According to PBE0-D3(BJ)//ωB97X-D3(BJ), gaseous Ti(NH2)3 (name: triamidotitanium) (remark: not checked against measurements; a ground state's spin is unsure; more diffuse functions might bind the anion more; the ion is at best metastable) has an adiabatic electron affinity E$_{ea}$ of -0.21 eV and an anion vertical detachment energy of 0.14 eV.